Q: What does r²SCAN+rVV10//rev-vdW-DF2 give for the reaction ZrCpCl3* + H* → ZrCl3* + CpH* on Al-terminated D023-ZrAl3(110) (remark: this method puts whole depositions too far uphill)?
A: The reaction energy for separately adsorbed reactants and products is 0.87 eV.

Task: estimate the optB88-vdW//rev-vdW-DF2 result for the decomposition of adsorbed SiH2Cl2 to adsorbed SiH2Cl and adsorbed Cl on silicon-terminated C54 TiSi2(111) with 5.9 preadsorbed iodine atoms per square nanometer (1.36 nm² cell) (remark: not checked against measurements; the surface itself rearranges; the layer rearranges into a lower form than its reference; the layer has a lower arrangement that the search missed).
Answer: reaction energy for separately adsorbed reactants and products 0.28 eV

Task: estimate the RPBE//rev-vdW-DF2 result for the reaction NH3* → NH2* + H* on Al/Co-terminated CoAl(110) precovered with 6.6 Al(CH3) per nm² (0.91 nm² cell) (remark: not checked against measurements; the layer rearranges into a higher form than its reference, and a lower one may exist).
Answer: reaction energy for separately adsorbed reactants and products 0.24 eV

Q: What does optB88-vdW//rev-vdW-DF2 give for the reaction SiH3CH3* → CH3* + SiH3* on Si-terminated CoSi2(111) precovered with 5.4 CH3 per nm² (1.12 nm² cell) (remark: not checked against measurements; the surface itself rearranges; the layer rearranges into a lower form than its reference)?
A: The reaction energy for separately adsorbed reactants and products is -0.75 eV.

Task: estimate the rev-vdW-DF2 result for bond cleavage in SiF4* forming SiF3* + F* on Si-terminated tetragonal WSi2(112) after preadsorption of 9.6 F atoms nm⁻² (1.24 nm² cell) (remark: not checked against measurements; the surface itself rearranges; the layer rearranges into a higher form than its reference, and a lower one may exist; an adsorbed state may be short-lived; may include a further rebuilding of the surface).
Answer: reaction energy for separately adsorbed reactants and products 0.95 eV

Task: estimate the HSE06-D3(BJ)//r²SCAN+rVV10 result for the reaction I* + H* → HI(g) (recombinative desorption) at the two atoms of one dimer (Ge-I and Sn-H) on otherwise Cl-covered Ge(001)-2×1 (2.56 nm² cell) (remark: not checked against measurements).
Answer: energy change of reaction, final state = separated products 1.91 eV, E_rxn, adsorbed final state, no desorption 1.00 eV and energy cost of desorbing the gaseous product from the surface 0.91 eV

Task: estimate the r²SCAN on r²SCAN+rVV10 geometries result for the reaction Si-O + HBr → Si-Br + H-O of one molecule with one Si-O bond in BPSG oxide with atomic ratios B/Si = 3/14 and P/Si = 2/14 (simulation cell Si28B6P4O75) (lowest found in a search over such bonds) (remark: the same calculation in r2SCAN+rVV10 missed its lab check on reaction energies; the glass is a bond-switching model).
Answer: reaction energy relative to the gas-phase molecule and the pristine glass (negative = exothermic) 0.15 eV

Q: What does RPBE//r²SCAN+rVV10 give for the reaction OH* + H* → O* + H2(g) (elimination from an adsorbed fragment; the group's H leaves with the other site's H, and its O atom bonds to that site) at two neighbouring top atoms (Al-OH and Al-H) on H-terminated AlN(0001) apart from the reaction site (H on three top atoms in four, 1.00 nm² cell) (remark: not checked against measurements; the initial surface has a lower form; the surface rearranged as it relaxed)?
A: The energy change of reaction, final state = separated products is -0.06 eV and the E_rxn, adsorbed final state, no desorption is 0.02 eV.

Q: What does r²SCAN+rVV10//rev-vdW-DF2 give for the surface reaction cyclo[C(CH3)CH(O)CHCHCH](ads) → cyclo[C(CH3)CH(O)CHCCH](ads) + H(ads) on Ir(100) (remark: not checked against measurements)?
A: The reaction energy for separately adsorbed reactants and products is 0.20 eV.

Q: What does rev-vdW-DF2 give for the surface step Rh(hfac)* → Rh(CF3C(O)CC(CF3)O)* + H* on Rh(100) (hfac: hexafluoroacetylacetonate) (remark: this method puts whole depositions too far uphill; a bond is so stretched that an adsorbate may be little more than its pieces; a ligand is bound by another atom than usual)?
A: The reaction energy for separately adsorbed reactants and products is -0.14 eV.

Q: What does rev-vdW-DF2 give for AlH(CH3)2* dissociation to Al(CH3)2* + H* on the Al/Ni termination of NiAl(110), Cp-precovered at 3.7 nm⁻² (1.64 nm² cell) (remark: this method puts whole depositions too far uphill; the layer rearranges into a higher form than its reference, and a lower one may exist; an adsorbed state may be short-lived)?
A: The reaction energy for separately adsorbed reactants and products is 0.13 eV.

Task: estimate the RPBE//rev-vdW-DF2 result for Al(CH3)Cl* → Al(CH3)* + Cl* on Al/Ru-terminated RuAl(110) (remark: this method puts whole depositions too far uphill).
Answer: reaction energy for separately adsorbed reactants and products 0.01 eV